Relaxed structures from a DFT study of Mg on Si's site next to interstitial H in Si3N4 (P63/m)

They can include metastable forms and reference structures, such as a clean host or a free molecule. Learned potentials proposed many of the starting structures, and made any amorphous part.

A periodic cell (HMgN96Si71, charge -2, net moment 1 μB), relaxed in HSE06:
169
Lattice="0 -13.173 0 11.4082 -6.5865 0 -3.8027 6.5865 11.6245" pbc="T T T"
N 8.627 -15.349 0.725
Si 5.393 -14.697 0.731
Si 10.028 -14.326 0.73
N 5.211 -12.973 0.727
N 1.374 -11.193 0.711
N 8.979 -11.201 0.72
Si -0.206 -10.49 0.725
Si 7.391 -10.494 0.72
N 0.003 -8.774 0.739
N 4.822 -8.777 0.74
N 7.604 -8.78 0.739
Si 1.597 -8.104 0.732
Si 9.2 -8.11 0.701
N 1.414 -6.379 0.726
N 9.025 -6.381 0.724
N 5.182 -4.601 0.746
Si 3.594 -3.91 0.734
N 1.014 -2.187 0.707
N 3.799 -2.195 0.706
Si 2.411 -1.159 0.694
Si 6.218 -7.744 0.755
N 2.37 -13.378 2.111
N 10.389 -17.577 2.174
Si 7.817 -15.851 2.176
N 6.236 -15.142 2.18
N 9.991 -13.374 2.176
Si 5.185 -12.022 2.177
Si 2.206 -11.655 2.171
Si 9.818 -11.647 2.173
N 3.804 -10.983 2.181
N 6.585 -10.995 2.17
Si 4.014 -9.269 2.188
N 10.033 -8.562 2.158
N 2.436 -8.548 2.182
N 6.199 -6.787 2.199
Si 1.385 -5.428 2.181
Si 8.992 -5.433 2.175
Si 6.015 -5.062 2.192
N 0.001 -4.393 2.159
N 2.791 -4.414 2.186
N 7.61 -4.394 2.178
Si 0.217 -2.673 2.175
N 8.644 -15.368 3.619
Si 5.402 -14.688 3.647
Si 10.023 -14.324 3.628
N 5.244 -12.959 3.622
N 8.973 -11.214 3.622
N 1.389 -11.105 3.593
Si -0.207 -10.478 3.623
Si 7.394 -10.499 3.623
N -0.004 -8.763 3.633
N 7.607 -8.787 3.61
N 4.824 -8.745 3.632
Si 1.594 -8.106 3.633
Si 9.199 -8.114 3.614
Si 6.237 -7.746 3.636
N 1.408 -6.385 3.625
N 9.029 -6.384 3.624
N 5.188 -4.615 3.648
Si 3.596 -3.898 3.647
N 1.022 -2.189 3.619
N 3.808 -2.187 3.601
Si 2.417 -1.122 3.599
N 2.443 -0.077 4.87
Si 2.232 -11.625 5.041
N -0.012 -4.423 5.037
Si 5.177 -12.006 5.073
N 6.59 -10.98 5.074
N 3.826 -10.93 5.085
Si 4.027 -9.234 5.092
N 2.439 -8.533 5.087
N -1.429 -6.803 5.083
N 6.24 -6.807 5.083
Si 1.38 -5.432 5.081
Si 9.01 -5.44 5.083
Si -1.594 -5.076 5.075
Si 6.035 -5.087 5.09
N 2.8 -4.449 5.084
N 7.625 -4.402 5.081
Si 0.204 -2.691 5.094
Si 7.831 -2.682 5.078
N -1.4 -1.998 5.056
N 6.287 -1.935 5.076
N -0.996 2.17 5.08
N 8.662 -15.392 6.529
N 5.262 -12.944 6.516
N 1.409 -11.192 6.539
N 8.979 -11.214 6.531
Si -0.175 -10.513 6.537
Si 7.396 -10.501 6.532
N 0.014 -8.788 6.535
N 7.617 -8.788 6.538
N 4.829 -8.721 6.543
Si 1.598 -8.1 6.54
Si 9.219 -8.128 6.533
Si -1.372 -7.758 6.529
Si 6.251 -7.74 6.545
N 1.397 -6.38 6.539
N 9.049 -6.395 6.534
N 5.195 -4.734 6.545
Si 3.636 -3.95 6.538
N 0.898 -2.272 6.537
N 3.966 -2.323 6.474
Mg 2.433 -1.089 6.519
Si 5.427 -1.522 6.566
H 4.215 -1.2 7.876
Si 5.175 -12.017 7.981
N 6.586 -10.984 7.986
N 3.823 -10.941 7.989
Si 4.027 -9.242 7.99
N 2.441 -8.536 7.993
N -1.428 -6.807 7.976
N 6.241 -6.811 8.011
Si 1.38 -5.431 7.995
Si -1.596 -5.08 7.987
Si 6.038 -5.092 7.996
N -0.014 -4.424 8.034
N 2.8 -4.44 7.994
N 7.634 -4.421 7.992
Si 0.199 -2.693 7.976
Si 7.862 -2.709 7.99
N -1.404 -1.998 8.011
N 6.319 -1.98 7.998
Si -2.39 1.135 7.991
Si 2.229 1.538 8.033
N -0.994 2.166 7.995
N 2.422 -0.098 8.2
Si 7.391 -10.503 9.441
N 0.002 -8.768 9.436
Si 1.598 -8.108 9.447
Si -1.381 -7.743 9.43
N 1.409 -6.387 9.449
N -2.439 -4.63 9.438
N 5.184 -4.628 9.438
Si 3.59 -3.918 9.444
Si 5.374 -1.505 9.38
N -2.749 4.374 9.447
N 7.607 -8.79 9.47
N 4.823 -8.747 9.452
Si 6.236 -7.749 9.459
N 1.005 -2.194 9.457
N 3.781 -2.211 9.526
Si -2.21 -1.532 9.454
Si 2.392 -1.132 9.488
N -2.376 0.197 9.452
N 5.262 0.23 9.453
N 1.392 2.061 9.484
Si -0.204 2.691 9.455
Si 5.194 -12.014 10.898
N 3.807 -10.979 10.906
N 6.586 -10.98 10.902
Si 4.014 -9.264 10.897
N 2.435 -8.548 10.903
N -1.42 -6.793 10.871
N 6.203 -6.791 10.905
Si 1.378 -5.44 10.899
Si -1.595 -5.068 10.889
Si 6.015 -5.065 10.893
N -0.003 -4.401 10.912
N 2.787 -4.433 10.9
N 7.606 -4.396 10.889
Si 0.213 -2.684 10.902
Si 7.804 -2.675 10.883
N -1.377 -1.979 10.911
N 6.224 -1.966 10.867
Si -2.417 1.156 10.897
Si 2.209 1.522 10.911
N -1.014 2.173 10.904
N 2.363 -0.201 10.964

A periodic cell (HMgN96Si71, charge -3), relaxed in HSE06:
169
Lattice="0 -13.173 0 11.4082 -6.5865 0 -3.8027 6.5865 11.6245" pbc="T T T"
N 8.629 -15.347 0.725
Si 5.395 -14.692 0.729
Si 10.032 -14.325 0.73
N 5.217 -12.967 0.729
N 1.372 -11.196 0.715
N 8.977 -11.198 0.725
Si -0.21 -10.493 0.726
Si 7.39 -10.49 0.724
N 0.004 -8.777 0.745
N 4.825 -8.773 0.743
N 7.606 -8.776 0.727
Si 1.6 -8.106 0.734
Si 9.2 -8.105 0.716
Si 6.219 -7.739 0.749
N 1.412 -6.38 0.726
N 9.021 -6.378 0.724
N 5.18 -4.601 0.739
Si 3.592 -3.909 0.729
N 1.022 -2.187 0.711
N 3.803 -2.193 0.706
Si 2.416 -1.156 0.699
N 2.372 -13.376 2.117
N 10.387 -17.581 2.178
Si 7.818 -15.848 2.176
N 6.238 -15.134 2.179
N 10.001 -13.375 2.177
Si 5.186 -12.014 2.183
Si 2.205 -11.654 2.176
Si 9.816 -11.648 2.178
N 3.802 -10.981 2.183
N 6.583 -10.989 2.173
Si 4.017 -9.266 2.191
N 2.436 -8.554 2.182
N 10.038 -8.553 2.159
N 6.197 -6.783 2.191
Si 1.383 -5.43 2.181
Si 8.987 -5.437 2.184
Si 6.011 -5.06 2.188
N -0.001 -4.393 2.158
N 2.788 -4.413 2.179
N 7.608 -4.391 2.171
Si 0.22 -2.672 2.18
N 8.641 -15.355 3.616
Si 5.396 -14.674 3.64
Si 10.031 -14.324 3.63
N 5.246 -12.946 3.631
N 8.962 -11.231 3.622
N 1.387 -11.109 3.599
Si -0.212 -10.487 3.632
Si 7.392 -10.497 3.636
N -0.001 -8.771 3.637
N 7.601 -8.786 3.591
N 4.825 -8.742 3.63
Si 1.601 -8.115 3.638
Si 9.196 -8.125 3.628
Si 6.237 -7.739 3.636
N 1.421 -6.394 3.62
N 9.011 -6.383 3.635
N 5.178 -4.611 3.636
Si 3.59 -3.894 3.643
N 1.048 -2.211 3.613
N 3.811 -2.182 3.596
Si 2.418 -1.123 3.608
N 2.438 -0.081 4.882
Si 2.237 -11.625 5.05
N -0.007 -4.457 5.015
N 7.586 -4.357 5.048
N -1.385 -2.072 5.001
Si 5.188 -11.995 5.096
N 6.6 -10.967 5.096
N 3.832 -10.924 5.092
Si 4.052 -9.224 5.107
N 2.448 -8.538 5.092
N -1.424 -6.812 5.084
N 6.228 -6.796 5.07
Si 1.392 -5.444 5.081
Si 8.949 -5.41 5.088
Si -1.596 -5.08 5.08
Si 6.014 -5.083 5.088
N 2.805 -4.449 5.079
Si 0.22 -2.73 5.086
Si 7.819 -2.656 5.073
N 6.279 -1.908 5.069
N -1.019 2.166 5.083
N 8.637 -15.368 6.534
N 5.225 -12.952 6.539
N 1.412 -11.173 6.539
N 8.985 -11.239 6.535
Si -0.189 -10.529 6.538
Si 7.449 -10.415 6.538
N 0.007 -8.798 6.537
N 4.878 -8.706 6.543
N 7.738 -8.737 6.542
Si 1.597 -8.114 6.541
Si -1.376 -7.759 6.533
Si 6.364 -7.735 6.545
N 1.407 -6.393 6.539
N 8.776 -6.307 6.538
N 5.182 -4.719 6.542
Si 3.623 -3.915 6.539
N 0.956 -2.409 6.539
N 3.956 -2.304 6.534
Si 5.403 -1.523 6.536
Si -1.826 -1.306 6.538
Mg 2.407 -1.103 6.537
H -0.512 -0.517 6.539
Si 5.189 -11.994 7.981
N 6.599 -10.965 7.98
N 3.832 -10.923 7.991
Si 4.052 -9.223 7.979
N 2.448 -8.538 7.992
N -1.424 -6.812 7.981
N 6.229 -6.796 8.022
Si 1.392 -5.444 7.998
Si -1.596 -5.081 7.99
Si 6.014 -5.084 7.996
N 2.805 -4.449 7.999
N 7.585 -4.358 8.025
Si 0.22 -2.731 7.992
Si 7.818 -2.656 7.995
N 6.278 -1.908 8.002
Si -2.46 1.177 7.988
Si 2.237 1.549 8.028
N -1.019 2.165 7.994
N -0.007 -4.458 8.062
N -1.385 -2.073 8.075
N 2.437 -0.08 8.192
Si 7.393 -10.496 9.44
N 0 -8.772 9.437
Si 1.601 -8.116 9.446
Si -1.379 -7.74 9.432
N -2.446 -4.644 9.447
N 5.175 -4.614 9.449
Si 3.589 -3.893 9.435
Si -2.21 -1.539 9.448
Si 5.395 -1.5 9.431
N -2.398 0.203 9.441
N 5.246 0.229 9.446
Si -0.212 2.685 9.446
N -2.767 4.401 9.45
N 7.602 -8.785 9.496
N 4.825 -8.737 9.458
Si 6.24 -7.737 9.458
N 1.422 -6.395 9.458
N 1.048 -2.212 9.465
N 3.81 -2.181 9.472
Si 2.417 -1.121 9.467
N 1.389 2.067 9.479
Si 5.187 -12.012 10.895
N 3.804 -10.975 10.904
N 6.582 -10.985 10.903
Si 4.017 -9.261 10.895
N 2.436 -8.552 10.906
N -1.409 -6.791 10.878
N 6.2 -6.784 10.912
Si 1.383 -5.432 10.898
Si -1.593 -5.066 10.891
Si 6.011 -5.06 10.896
N -0.001 -4.395 10.919
N 2.787 -4.412 10.898
N 7.605 -4.394 10.898
Si 0.221 -2.675 10.899
Si 7.816 -2.678 10.891
N -1.369 -1.967 10.917
N 6.236 -1.963 10.889
Si -2.421 1.149 10.891
Si 2.206 1.523 10.903
N -1.02 2.174 10.9
N 2.371 -0.199 10.956
